Computed values

| formula | functional | remark | energy of reaction with all species adsorbed separately [eV] |
|---|---|---|---|
| elementary step CH3C(C)CHC(C)CH3* + * → CH3C(C)CHCCH3* + C* on Ru(0001) | optB88-vdW//rev-vdW-DF2 | not checked against measurements | 0.56 |